First-principles data

* BaCr2V2O8 (P1, #1): DFT-r2SCAN largest spin moment on one atom 3.010 μB
* Lu3Ni11B4 (P6/mmm, #191): DFT-PBE largest spin moment on one atom 0.000 μB
* Li2VO3 (Cc, #9): DFT-PBE largest spin moment on one atom 0.813 μB
* Mn2STe (P-6m2, #187): DFT-HSE06 largest spin moment on one atom 4.349 μB